| formula | case | theory | remark | infrared intensity (per cell, field normal to the surface) [km/mol] |
|---|---|---|---|---|
| a-SiO2 with 4.1 surface OH sites per nm² | band of the O-H stretch of hydrogen-bonded OH bonded to Si (the lower in wavenumber of 2 such; 2 modes per cell) at the reacting site after the step O-H* + Si(nPr)(OMe)3 → O-Si(OMe)3* + C3H8, 1.5 nm² cell | rev-vdW-DF2 | not checked against measurements; one small patch, and a learned potential made the glass; the product may have lower forms | 170 |